amorphous InGaZnO4 of low density (5.53 g/cm³), O atom (bonded to 1 In, 1 Ga and 1 Zn; 3.10 Å from the defect) at interstitial H (charge +1; as a hydroxyl; nearest metals Zn at 2.5 Å, Zn at 2.5 Å, In at 2.8 Å, Zn at 3.4 Å and In at 3.5 Å) / LAK on r2SCAN geometries (remark: such values missed their lab check; a learned potential made the glass) / ¹⁷O QCC (C_Q) 4.15 MHz